Computed values

We ran HSE06-D3(BJ)//r2SCAN+rVV10 on the etch step (*N)2(*NH)SiF + CH3F(g) → (*N)2SiF2 + *NH(CH3) (CH3F breaking the Si-N back bond (to *NH)) on β-Si3N4(0001) surface with 6.0 F atoms and 6.0 NH groups per nm² (in-plane cell area of 1.50 nm²) (remark: not checked against measurements; the path runs on past a lower adduct) and found that its product energy minus the sum of the isolated reactant energies is 2.12 eV.

We ran r2SCAN with a full core hole on an O atom (of a hydroxyl; neighbours Ga at 1.85 Å (which has 4 O), In at 2.20 Å (6 O); H at 1.003 Å; 1.0 Å from the defect) at interstitial H (charge +1; as a hydroxyl; nearest metals Ga at 2.4 Å, Ga at 2.5 Å, In at 2.6 Å, Ga at 2.9 Å and In at 3.3 Å) in amorphous In-Ga oxide (In:Ga = 1:2) (1 eV broadening, energy scale calibrated to ZnO's measured peak) (remark: not checked against measurements; a learned potential made the glass; includes a lasting rearrangement of the glass) and found that its σ_peak (O K-edge absorption, 1st of 3 peaks) is 0.80 Mb, its absolute height of the 2nd of 3 peaks in the oxygen K-edge absorption spectrum is 1.16 Mb and its σ_peak (O K-edge XAS, peak 3 of 3) is 0.69 Mb.

When dissolved Sc in cubic rhodium [#225] is calculated with RPBE on r2SCAN geometries (remark: the same calculation in r2SCAN missed its lab check on differences between solutes), the Q_vac (equilibrium, from the most stable site) is 3.25 eV.

When gaseous SbOF (name: fluorooxoantimony) is calculated with binary-encounter-Bethe (BEB) theory on G0W0 levels//ωB97X-D3(BJ) (remark: not checked against measurements), the total electron impact ionisation cross-section at 100 eV is 6.77 Å², the total electron impact ionisation cross-section at 200 eV is 5.66 Å², the total electron impact ionisation cross-section at 500 eV is 3.48 Å² and the total electron impact ionisation cross-section at 1000 eV is 2.15 Å².

When an O atom (bonded to 1 In and 2 Ga; 2.80 Å from the defect) at an O vacancy holding one H (charge -1; as H on metal; the missing O was bonded to 1 In and 2 Ga; nearest metals Ga at 1.7 Å, In at 1.8 Å, Ga at 2.2 Å, Ga at 3.2 Å and Ga at 3.3 Å) in a-In-Ga-O (cation ratio In:Ga = 1:5) is calculated with r²SCAN (remark: such values missed their lab check; a learned potential made the glass; metals trap two of the electrons, and in HSE06 such forms are almost never as stable as charge +1), the electric quadrupole coupling constant C_Q of the O-17 nucleus is 5.10 MHz and the asymmetry η_Q of the quadrupole coupling tensor is 0.45.

When the aqueous-phase ligand exchange [Ru(C2H4NO2)(H2O)4]⁺ + C2H4NO2⁻ → [Ru(C2H4NO2)2(H2O)2] + 2 H2O (ligand, in any protonation state: glycinate) is calculated with r2SCAN-D4/SMD//B3LYP-D4 with no outer waters (remark: the same calculation in ωB97M-V/SMD missed its lab check; the method's mean absolute error on like measurements is 10.1 log units), the log10 of the complex formation constant at 25 °C is 17.6.

We ran r2SCAN+rVV10 on t-ZrO2:Ho (P42/nmc) with 6.25% Ho on the cation sublattice and 1.56% charge-compensating V_O on the O sublattice (σ = 0, single SQS configuration, Zr30Ho2O63) and found that its volume per cation is 33.70 Å³.

When one S atom on free-standing graphene with a C6-ring vacancy is calculated with r2SCAN+rVV10 (remark: r2SCAN+rVV10 missed the one such barrier measured; the atom falls into the opening, which then holds it; leaving the opening costs more), the ΔE‡ for passage through the sheet (from the landing site) is 0.00 eV.

When a Cu-for-Sn substitution in rutile tin dioxide (μ_tot(q = 0) = 3 μB, μ_tot(q = -1) = 2 μB) is calculated with r2SCAN + one-dimensional multiphonon theory with HSE06 coupling (remark: the spin is unsure; from an extrapolated curve; near or past the s-wave limit, so it only shows fast capture; such values missed their lab check badly, and real capture can be far faster), the direct multiphonon hole capture cross-section at 300 K, charge state -1 is 1.1e-13 cm².

We ran r2SCAN+rVV10//rev-vdW-DF2 on the reaction Al(CH3CH(CH2)CH3)(Me-amd)* → Al(Me-amd)* + CH3CH(CH2)CH3* on Al/Cu-terminated θ-CuAl2(101) (Me-amd: N,N'-dimethylacetamidinate) (remark: the same calculation in rev-vdW-DF2 missed its lab check) and found that its activation energy from the adsorbed reactant is 0.61 eV.

When an In atom (bonded to 6 O; 3.45 Å from the defect) at interstitial H (charge -1; as a hydroxyl; nearest metals Ga at 2.5 Å, In at 2.7 Å, Ga at 2.7 Å, In at 2.9 Å and Ga at 3.1 Å) in amorphous phase of In-Ga-Zn-O with 3:1:1 cation stoichiometry is calculated with r²SCAN (remark: not checked against measurements; a learned potential made the glass; it may ionize in a larger cell; metals trap two of the electrons, and in HSE06 such forms are almost never as stable as charge +1; includes a lasting rearrangement of the glass; without the cell's charged background, about 0.2 eV higher per unit of positive charge; with the core hole its sign may differ), the ΔE_B(In 1s, initial state) with respect to the pristine-film In average is 0.20 eV and the In 1s binding energy shift without final-state effects, relative to the same atom in the absence of the defect is 0.30 eV.

When Ga on Al's site in Al8SbAs7 [F-43m] (an ordered alloy, on the 16e site with 3 As + 1 Sb neighbours at a mean 2.49 Å, in the growth that favours it most, with chemical potentials relative to the elements of 0 eV for Ga and -0.07 eV for Al) is calculated with r2SCAN with HSE06 band edges (remark: not checked against measurements), the defect formation energy ΔH_D,q (q = 0, E_F = E_V) is 0.22 eV and the formation energy (E_F = E_g/2) is 0.22 eV.

When Hf0.5Zr0.5O2:(Mg,W) in the polar Pca2₁ phase, on 6.25% and 6.25% of cation sites respectively (zero stress, single Hf14Zr14Mg2W2O64 SQS, lowest-energy unconstrained switching path found, 32 f.u. reversed) is calculated with r²SCAN (remark: not checked against measurements), the activation barrier for ferroelectric switching is 29.1 meV per formula unit.

We ran RPBE//rev-vdW-DF2 on the reaction Cu(hfac)(cod)* → Cu(CF3C(O)CC(CF3)O)(cod)* + H* on Al/Cu-terminated η2-CuAl(001) (axes b < c < a) (cod: 1,5-cyclooctadiene, hfac: hexafluoroacetylacetonate) (remark: it probably has a faster way to split) and found that its apparent activation barrier, referenced to the gas-phase reactant is 1.67 eV.

When hydrogen interstitial (H_i) in amorphous In-W oxide with In:W = 14:1 (sample mean) is calculated with DD-PBE0 + transition-state theory with r2SCAN prefactors (remark: a learned potential made the glass; the activation energy is too high, to judge by measurements on In-Ga-Zn oxides), the log10 of the defect diffusivity in cm²/s, charge +1, 100 °C is -18.3, the log10 of the defect diffusivity in cm²/s, charge +1, 200 °C is -14.8, the log10 of the defect diffusivity in cm²/s, charge +1, 300 °C is -12.5 and the log10 of the defect diffusivity in cm²/s, charge +1, 400 °C is -10.9.

We ran HSE06-D3//r2SCAN+rVV10 on SF6 adsorbate on F-modified α-cristobalite SiO2(101) (F: 4.9 nm⁻²) (coverage 0.61 × 10¹⁴ cm⁻², molecular state) (remark: not checked against measurements) and found that its adsorption energy, defined as E(adsorbate/surface) − E(surface) − E(free adsorbate) is -0.23 eV.

When an O atom (bonded to 1 In and 2 Zn; to 2 In and 2 Zn without the defect; 2.50 Å from the defect) at an O vacancy (charge +2; the missing O was bonded to 1 Ga and 3 Zn; nearest metals Zn at 2.3 Å, Zn at 2.4 Å, Zn at 2.6 Å, Ga at 3.0 Å and Zn at 3.4 Å) in amorphous phase of In-Ga-Zn-O with 2:1:3 cation stoichiometry is calculated with r²SCAN (remark: not checked against measurements; a learned potential made the glass; without the cell's charged background, about 0.2 eV higher per unit of positive charge; with the core hole its sign may differ), the ΔE_B(O 1s, initial state) with respect to the pristine-film O average is -0.54 eV and the O 1s binding energy shift without final-state effects, relative to the same atom in the absence of the defect is -0.20 eV.

When the AlH(CH3)2 adsorbate on the Al3Sc(111) slab with mixed Al–Sc termination and a pre-existing Cl adlayer of 8.6 atoms/nm² (A = 1.16 nm²) is calculated with rev-vdW-DF2, the shortest Al-Sc distance (adsorbate Al, surface Sc) is 3.27 Å, the shortest H-Sc distance (adsorbate H, surface Sc) is 2.00 Å, the shortest H-Al distance (adsorbate H, surface Al) is 2.01 Å, the length of the Al–C bond in the adsorbed state is 1.95 Å and the length of the Al–H bond in the adsorbed state is 1.84 Å.

When the gas-phase oxidative addition CuCp + CH3CH2I → Cu(C2H5)CpI is calculated with PBE0-D3(BJ)//ωB97X-D3(BJ) (remark: the same calculation in ωB97M-V missed its lab check on transition metals' reaction enthalpies; a species has a lower, rearranged form), the 298 K reaction enthalpy is -106.8 kJ/mol.

We ran HSE06 ΔSCF on r2SCAN+rVV10 geometries on a C atom (in C6H7N; bonded to 2 C and N) of reacted aniline (bonded to the surface, from which H2S came loose) on cubic (zinc-blende) ZnS(110) with a 1:1 H2S:top-layer Zn ratio, one third of the H2S split to SH + H (surface concentration Γ = 0.82 nm⁻²) (remark: its lab check passed, but had no case like this; the surface is metastable, as it has a lower form; other products may be lower) and found that its C 1s core ionization energy (relative to the vacuum level of the surface with no adsorbate, calibrated using one experimental peak) is 290.68 eV.

We ran B3LYP-D4/C-PCM on the first intermediate in the aqueous cleavage of the Hf-N bond of HfF3-NH2 (a cluster model of the oxidised surface of a nitride of Hf) by H2O2 (keeping its O-O bond) (3 further explicit waters, etchant at 1 mol/L, a path on which the metal first binds the new group; at this point: with the bond whole and a new group other than water on the metal) and found that its d(Hf–N) for the bond to the leaving group is 2.388 Å.

When a Si atom (in SiH; bonded to H, and to 4 W of the surface) of the adsorbed product of the step SiH2* → SiH* + H* (earlier: SiH4 dissociates at its bond to H, then the fragment gives H to the face) on clean W(110) (surface concentration Γ = 0.88 nm⁻²) is calculated with PBEsol ΔSCF on r2SCAN+rVV10 geometries (remark: not checked against measurements; the product may have lower forms), the work-function-corrected Si 2p3/2 binding energy shift vs. Si with 4 bonded H neighbours in SiH4 vapour (Φ of the adsorbate-free surface added) is -3.34 eV.

When WO2Cl2* → WO2Cl* + Cl* on I-precovered, Si-terminated tetragonal WSi2(112) (5.6 I/nm²) (A = 1.24 nm²) is calculated with optB88-vdW//rev-vdW-DF2 (remark: the same calculation in rev-vdW-DF2 missed its lab check on clean surfaces' barriers; the surface itself rearranges; the layer rearranges into a lower form than its reference; an adsorbed state may be short-lived; the saddle has no imaginary mode on a rigid slab; counts from the reactant's rearranged layer; the top may be too high, as its layer is in a higher form than the reactant's; may include a further rebuilding of the surface), the activation energy from the adsorbed reactant is 0.52 eV.

We ran DD-PBE0 on HSE06 geometries on Ir on Ga's site in zinc-blende GaAs [F-43m] (charge +1, spin 1/2, about C3v symmetry, nucleus: Ga with 4 As at 2.45 to 2.46 Å, 7.97 Å from the atom with the most spin, mean of 3 alike) (remark: sensitive to the k-mesh) and found that its atomic spin population (Voronoi partitioning) is 0.006 electrons.